Simulation summary

PBEsol run on ordered Mg₀.₇₅Cd₀.₂₅F₂ in Pmmm, neutral H interstitial defect, 36-atom simulation cell (remark: doubtful) finished: net spin magnetization integrated over the cell = 0.333 μB, largest atomic spin magnetic moment = 0.074 μB
PBE0 run on KLaTi2O6 in Amm2, F substituting for O (site 2 of 3), 8.33% F (remark: doubtful) finished: net spin magnetization integrated over the cell = 0.000 μB, largest atomic spin magnetic moment = 0.000 μB